Within BLYP, the P_{C} defect (site 2 of 6) in SnSi5C6 [P3m1] (1 of 24 replaced) (remark: doubtful: it includes the strain energy of another functional's geometry) is found to have an energy of substitution of 2.4 eV.

The Ge_{P} defect in CsH2PO4 [P21/m] (1 of 4 replaced) was studied in revPBE+D3 (remark: doubtful: it includes the strain energy of another functional's geometry), where its energy of substitution equals 4.3 eV.

Within MACE-MPA-0 (machine-learned potential), the Fe_{Al} defect in B2 IrAl [Pm-3m] (1 of 16 replaced) is found to have an energy of substitution of 1.9 eV.

Within PBEsol, Si substituting for Ga (site 1 of 5) in Ga5P2As3 [Cm] (1 in 15) (remark: doubtful) is found to have an energy of substitution of 1.3 eV.

The Zr_{Sc} defect in Sc4Ir7Si6 [Im-3m] (1 of 8 replaced) was studied in PET-OMAD-S (machine-learned potential), where its energy of substitution equals 0.1 eV.

The Se_{N} defect (site 1 of 6) in In5AlN6 [P3m1] (1 of 18 replaced) was studied in r²SCAN, where its energy of substitution equals 0.8 eV.

Within SevenNet-0 (machine-learned potential), the F_{O} defect (site 6 of 6) in Pb3ZrTi2O9 [P4mm] (1 of 18 replaced) is found to have an energy of substitution of -0.6 eV.

The Sn_{Si} defect in L21 Co2MnSi (1 of 8 replaced) was studied in SevenNet-l3i5 (machine-learned potential), where its energy of substitution equals 1.5 eV.

Within SCAN, Zn substituting for Pt in L12 PtAu3 [Pm-3m] (1 in 8) (remark: doubtful: it includes the strain energy of another functional's geometry) is found to have an energy of substitution of -1.1 eV.

The Sb_{Sn} defect in NaSnN [P63mc] (1 of 8 replaced) was studied in PET-OMat-S (machine-learned potential), where its energy of substitution equals 0.6 eV.

The B_{Si} defect (site 3 of 5) in SnSi5Ge6 [P3m1] (1 of 15 replaced) was studied in r²SCAN (remark: doubtful: it includes the strain energy of another functional's geometry), where its energy of substitution equals 0.7 eV.

Within PBEsol, the Cu_{Al} defect (6-fold site) in Co2GaAl2 [P3m1] (1 of 12 replaced) is found to have an energy of substitution of 1.5 eV.

Within MACE-MPA-0 (machine-learned potential), C substituting for N (site 2 of 3) in HfZrTiN3 [C2] (1 in 15) is found to have an energy of substitution of 1.3 eV.

The Ge_{B} defect in ScBSe3 [I-4m2] (-1.5% biaxial strain in the (001) plane (indexed on the ordered cell), 1 in 5) was studied in SevenNet-0 (machine-learned potential), where its energy of substitution equals -1.2 eV.

Sb substituting for W (next to 3 S and 3 Se) in WMoSSe3 [P3m1] (1 in 6) was studied in PBE+D3(BJ), where its energy of substitution equals 4.4 eV.

The F_{O} defect in ordered Mg0.5Zn0.5O [P-4m2] (1 of 16 replaced) was studied in PBE (remark: doubtful), where its energy of substitution equals 0.2 eV.